Computed values

Calculations on Ti replacing Ga in monoclinic Ga₂O₃ (charge 0, spin 1/2, on the Ga site with 6 O at a mean 2.00 Å, about Cs symmetry, nucleus: O with 2 Ga at 1.84 Å and 1 Ti at 1.96 Å, 1.96 Å from the atom with the most spin) with PBEsol on HSE06 geometries yield an isotropic part of the ¹⁷O hyperfine tensor of 1.15 MHz, a uniaxial hyperfine constant b of the oxygen-17 nucleus (A∥ = a + 2b) of 0.87 MHz, a ¹⁷O NQCC of 4.72 MHz and a Voronoi atomic spin population ρ of -0.005 electrons. Calculations on the reaction Si-H + HBr → Si-Br + H2 of one molecule with one Si-H bond in a-SiC:H (42 at.% H, Si₄₀C₄₄H₆₀) (cleavage of one 1.49 Å bond chosen for a low-lying product, between an attacked Si bonded to 1 H and 3 C and a leaving H bonded to 1 Si) with r2SCAN+rVV10 (remark: this method missed its lab check on reaction energies; the glass is a bond-switching model) yield a free energy change of the reaction at 25 °C with the by-product evolved as gas and every gaseous species at 1 bar of -1.02 eV, a free energy change of the reaction at 400 °C with the by-product evolved as gas and every gaseous species at 1 bar of -0.94 eV and a free energy change of the reaction at 900 °C with the by-product evolved as gas and every gaseous species at 1 bar of -0.86 eV. With optB88-vdW//rev-vdW-DF2, we obtain for the reaction SiH3N(CH3)2* → N(CH3)2* + SiH3* on Si-terminated MnP-type RhSi(011) (axes b < a < c) precovered with 3.8 CH2CHCH2 per nm² (A = 1.58 nm²) (remark: the same calculation in rev-vdW-DF2 missed its lab check on clean surfaces' barriers; the layer has a lower arrangement that the search missed; the layer rearranges into a higher form than its reference, and a lower one may exist; any barrier to entering the layer is left out; only an estimate, as no saddle converged) an E_TS − E(gas-phase reactant) of -0.58 eV. With r2SCAN+rVV10, we obtain for a Si atom (bonded to 3 Cl, and to Ta of the surface) of intact adsorbed Si2Cl6 on clean (100) facet of the cubic polymorph of TaN (distorted structure) (areal coverage of 0.65 per square nanometer) (remark: the thin slab distorts; the surface is metastable, as it has a lower form; partly dissociated, with a bond stretched by over 18%) a smallest bond length d(Si–Cl) of 2.07 Å, a largest bond length d(Si–Cl) of 2.28 Å, an adsorbate–surface Si–Ta bond length of 2.82 Å and a vertical offset Δz from the highest non-H atom of the pre-adsorption surface of 2.1 Å. With G0W0@ωB97X-D3(BJ)//ωB97X-D3(BJ), we obtain for gaseous MgCp(CF3) (name: (cyclopentadienyl)(trifluoromethyl)magnesium) (remark: not checked against measurements) an electron binding energy of occupied level 14, numbered downward from the highest with degenerate levels taken together of 23.0 eV, an electron binding energy of occupied level 15, numbered downward from the highest with degenerate levels taken together of 27.5 eV, an electron binding energy of occupied level 16, numbered downward from the highest with degenerate levels taken together of 36.7 eV and an electron binding energy of occupied level 17, numbered downward from the highest with degenerate levels taken together of 39.1 eV. Calculations on Be replacing Al in wurtzite AlN (overall spin moment 1 μB when the defect charge is 0, 0 μB when it is -1) with DD-r2SCAN yield a mass-weighted displacement ΔQ between charge states 0 and -1 of 2.14 amu^½ Å and a ΔR_max between charge states 0 and -1 of 0.47 Å. With r2SCAN, we obtain for an H atom (of a hydroxyl; nearest O at 0.974 and 2.01 Å; its O has Ga at 1.91 Å (which has 5 O), In at 2.37 Å (6 O)) at interstitial H (charge +1; as a hydroxyl; nearest metals Ga at 2.3 Å, Ga at 2.6 Å, In at 2.6 Å, In at 3.0 Å and Ga at 3.0 Å) in amorphous multicomponent oxide with In, Ga and Zn cations in a mole ratio of 2:3:1 (remark: such values missed their lab check, which had only other elements; a learned potential made the glass) a ²H quadrupole coupling constant C_Q of 0.267 MHz and an EFG asymmetry parameter η of 0.09. Calculations on the removal of one surface atom as RuI3(g) on initially clean Ru(0001) after adsorption of 11.9 I atoms per nm² (cell area 0.76 nm²) with r2SCAN+rVV10 (remark: not checked against measurements; a rebuilt layer, which a real surface needn't reach; an upper bound) yield a removal energy at the easiest site found, with any ligands taken from the surface of 2.02 eV.